{"compound": "Cu substituting for Si at the coincidence interface of B20 CoSi(001) with Ta-terminated WC-type TaN(0001)", "system": "most stable site, one solute atom per 1.54 nm², matched at 8:21 surface cells, rotated by 0°, TaN strained by -0.5% and -1.5%", "method": "r2SCAN meta-GGA", "remark": "an idealized interface, with no sites tried inside the TaN; r2SCAN probably overstates its magnetism; the host has moments that may be an artifact; the interface was relaxed in a higher electronic state", "nearest Co neighbor distance of the Cu solute [angstrom]": 2.40, "nearest Si neighbor distance of the Cu solute [angstrom]": 2.47, "nearest Ta neighbor distance of the Cu solute [angstrom]": 2.72, "net Bader charge of the Cu solute [e]": -0.16, "V_Vor(Cu solute) [Å³]": 13.1}